compound; space group; system; theory; result
gallium nitride (GaN); -; pair made of substitutional manganese on the gallium site and the nitrogen vacancy, charge 0, spin 5/2, about Cs symmetry; DFT-HSE06; "net spin on all the Ga atoms 0.14 electrons; net spin on all the Mn atoms 4.58 electrons; net spin on all the N atoms 0.28 electrons"
β-gallium oxide; C2/m; substitutional palladium on the gallium site, charge 0, spin 1/2, on the Ga site with 6 O at a mean 2.00 Å, about C1 symmetry; r2SCAN on HSE06 geometries; "net spin on all the Ga atoms 0.01 electrons; net spin on all the O atoms 0.37 electrons; net spin on all the Pd atoms 0.62 electrons"